Computed values

- InGaZnO4 (space group R3m) with 6.25% Ge substitution on the Zn sublattice (7.7×10²⁰ cm⁻³), layered Ga/Zn ordering, periodically repeated neutral impurities, r2SCAN lattice of the pure host crystal, spin-orbit coupling not included: TASK on r²SCAN geometries (remark: the same calculation in HSE06 missed its lab check) cc component of the optical mass tensor for undoped host bands rigidly filled to the same electron density 0.655 m_e, rigid-band optical mass m*_opt perpendicular to c of the undoped crystal at matched electron density 0.456 m_e
- antimony-doped 4H-SiC (P6_3mc) with [Sb_Si] = 7.6×10²⁰ cm⁻³ (1.56% of that sublattice), neutral dopants periodically arranged on hexagonal sites (4 C neighbors, symmetry 3m), undoped lattice constants from r2SCAN, SOC omitted: LAK on r²SCAN geometries (remark: the same calculation in HSE06 missed its lab check; another form is close in energy, and other methods may prefer it) cc component of the optical mass tensor for undoped host bands rigidly filled to the same electron density 0.566 m_e, rigid-band optical mass m*_opt perpendicular to c of the undoped crystal at matched electron density 0.388 m_e